CF2CCHCCF adsorbed on Al/Cu-terminated θ-CuAl2(101)
functional: rev-vdW-DF2
remark: this method missed its lab check on binding energies
ΔG_ads (harmonic approximation, 200 °C, 10 Pa): -2.27 eV
ΔG_ads (harmonic approximation, 300 °C, 10 Pa): -1.94 eV
ΔG_ads (harmonic approximation, 400 °C, 10 Pa): -1.62 eV